With harmonic transition-state theory on RPBE//rev-vdW-DF2, we obtain for the elementary step cyclo[C(CC)CCC(CH2)CHCH]* + O* -> cyclo[C(CC)CCC(CH)CHCH]* + OH* on the Ru(10-15) surface a common logarithm of the rate constant of the forward reaction in s⁻¹ per site, at 200 °C and unit coverages of -10.1, a common logarithm of the rate constant of the forward reaction in s⁻¹ per site, at 300 °C and unit coverages of -6.1, a common logarithm of the rate constant of the forward reaction in s⁻¹ per site, at 400 °C and unit coverages of -3.2 and a log₁₀(k_−1/s⁻¹), reverse step, per site with θ = 1 for each reacting adsorbate, T = 300 °C of -0.2.
Calculations on SiH3OC(CH3)(CHC(CH3)(O))* → SiH3* + acac* on Co(0001) (acac: acetylacetonate) with harmonic transition-state theory on RPBE//rev-vdW-DF2 (remark: a lower, chelated state may have been missed; the path may rise further; it probably has a faster way to split; only an estimate, as no saddle converged; further bonds break past the saddle; the reactant is unbound in this method, so this means little) yield a log10 of the forward rate constant in s⁻¹ at 200 °C of 13.0, a log10 of the forward rate constant in s⁻¹ at 300 °C of 13.1 and a log10 of the forward rate constant in s⁻¹ at 400 °C of 13.1.